Calculated properties

Compound & Symmetry & System & Theory & Remark & Effective defect formation energy in the stoichiometric compound at low temperature [eV] \\
\hline
Ni2Si & Pnma & interstitial Si & RPBE + dilute-defect thermodynamics & not checked against measurements; a host atom left its site as it relaxed; may depend on the cell's size & 3.94 \\
pentamolybdenum trisilicide & I4/mcm & Mo monovacancy (V$_{\mathrm{Mo}}$), Wyckoff position 16k, occupied by Mo & RPBE + dilute-defect thermodynamics & not checked against measurements & 1.76 \\
CoSi & P213 & Si on Co's site & PBEsol + dilute-defect thermodynamics & not checked against measurements; may not be converged with the cell's size & 3.84 \\
WSi2 & I4/mmm & Si on W's site & RPBE + dilute-defect thermodynamics & not checked against measurements & 3.66 \\
titanium disilicide & Fddd & Si interstitial (Si$_{\mathrm{i}}$), a < b < c axis setting & PBEsol + dilute-defect thermodynamics & not checked against measurements; a host atom left its site as it relaxed & 2.53 \\
rhodium aluminide & Pm$\bar{3}$m & Rh-on-Al antisite (Rh$_{\mathrm{Al}}$) & RPBE + dilute-defect thermodynamics & not checked against measurements & 2.30 \\
Ta2Si & I4/mcm & Si on Ta's site & PBEsol + dilute-defect thermodynamics & not checked against measurements & 2.50 \\
Ni2Al3 & P-3m1 & Ni vacancy & PBEsol + dilute-defect thermodynamics & not checked against measurements & 0.68 \\
Al$_{6}$Re & Cmcm & Al-on-Re antisite (Al$_{\mathrm{Re}}$) & RPBE + dilute-defect thermodynamics & not checked against measurements & 1.17 \\
Al5W & P6322 & Al on W's site & PBEsol + dilute-defect thermodynamics & not checked against measurements & 1.47 \\
ZrSi & Cmcm & Zr on Si's site & PBEsol + dilute-defect thermodynamics & not checked against measurements & 5.22 \\
Al$_{3}$Hf & I4/mmm & Al interstitial (Al$_{\mathrm{i}}$), Strukturbericht D0_22 & RPBE + dilute-defect thermodynamics & not checked against measurements; a host atom left its site as it relaxed & 0.98 \\